Simulation summary

[DFT (LDA)] A15 V3Ir [Pm-3n]: electronic density of states near the Fermi level (within about 0.4 eV) = 0.793 states/eV per atom
[optB86b-vdW] HfTi₃CN₃ [#160], neutral missing Hf atom (V_{Hf}), 32-atom cell: electronic density of states near the Fermi level (within about 0.4 eV) = 0.333 states/eV per atom
[DFT (r2SCAN)] Al₂CuMg [#63], Cd at the Mg position (Cd_{Mg}), 1 in 12: electronic density of states near the Fermi level (within about 0.4 eV) = 0.249 states/eV per atom
[revTPSS] Ni₅Te₈ [#164], Zn at the Ni position (Zn_{Ni}) (site 3 of 3), 1 in 10: electronic density of states near the Fermi level (within about 0.4 eV) = 0.584 states/eV per atom